First-principles data

At the DFT (LDA) level, H8HfTiV4 [I-4, No. 82] (remark: doubtful: it includes the strain energy of another functional's geometry) shows a formation enthalpy of -0.46 eV per atom. According to PET-OMat-S (machine-learned potential), 2H-WTe2 [P63/mmc] (remark: doubtful: it includes the strain energy of another functional's geometry) has a formation enthalpy of -0.07 eV per atom. Experiment gives WTe2 (Pmn21) a formation enthalpy of -38 kJ/mol (single crystal, 298.15 K, fluorine combustion calorimetry).